First-principles data

Compound & Symmetry & Functional & Electric field gradient (EFG) V$_{zz}$ at bismuth nuclei [×10²¹ V/m²] & EFG asymmetry parameter η at the Bi site & Absolute value of eQV_zz/h at the bismuth nucleus [MHz] & Highest pure quadrupole resonance frequency of bismuth [MHz] & Electric field gradient (EFG) V$_{zz}$ at thorium nuclei [×10²¹ V/m²] & EFG asymmetry parameter η at the Th site \\
\hline
Ba3Bi2ThO9 & P-3m1 & r2SCAN & -2.65 & 0.00 & 27.0 & 4.50 & -6.70 & 0.00 \\